{"compound": "rhombohedral Li₄LuAs₂ (lithium lutetium arsenide)", "space_group": "R-3m", "method": "r2SCAN+rVV10", "modulus of rigidity (G) [GPa]": 48.5, "Young's modulus of elasticity [GPa]": 112}
{"compound": "kagome KV₃Sb₅", "method": "r²SCAN", "max. atomic moment [μB]": 1.23, "magnitude of the spin polarisation of the Fermi-level density of states [%]": 33}